Calculated properties

classical Monte Carlo in a field (on HSE06's couplings and r2SCAN+U's moments) predicts that NiF3 (space group R-3) has a peak entropy change in 5 T per volume of 40 mJ/(cm³ K) and a peak entropy change in 5 T of 8.9 J/(kg K).